Computed values

At the PBEsol level, InPd5As [P4/mmm, #123] shows a resistivity at 300 K of a square wire 8 nm wide of 37.3 μΩ cm.
According to PBEsol, SnMgBa [P4/nmm, #129] has a resistivity at 300 K of a square wire 8 nm wide of 152.2 μΩ cm.
According to PBEsol, AgCuPt2 [P-3m1, #164] has a resistivity at 300 K of a square wire 8 nm wide of 9.0 μΩ cm.
According to PBEsol, Al2IrLi [Fm-3m, #225] has a resistivity at 300 K of a square wire 8 nm wide of 21.4 μΩ cm.
At the PBEsol level, LiRh2Al [Fm-3m] shows a resistivity at 300 K of a square wire 8 nm wide of 14.8 μΩ cm.
At the PBEsol level, GaMg2Li [Fm-3m, #225] shows a resistivity at 300 K of a square wire 8 nm wide of 50.9 μΩ cm.
At the PBEsol level, ThAu2 [P6/mmm] shows a resistivity at 300 K of a square wire 8 nm wide of 25.7 μΩ cm.
According to PBEsol, Hf2S [P63/mmc, #194] has a resistivity at 300 K of a square wire 8 nm wide of 58.8 μΩ cm.
At the PBEsol level, Sr2Cu2Br [P-6m2] shows a resistivity at 300 K of a square wire 8 nm wide of 21.1 μΩ cm.
At the PBEsol level, B19 CdAu shows a resistivity at 300 K of a square wire 8 nm wide of 16.9 μΩ cm.
At the PBEsol level, Ru2RaP2 [I4/mmm, #139] shows a resistivity at 300 K of a square wire 8 nm wide of 42.7 μΩ cm.
At the PBEsol level, delta1-MoN shows a resistivity at 300 K of a square wire 8 nm wide of 19.8 μΩ cm.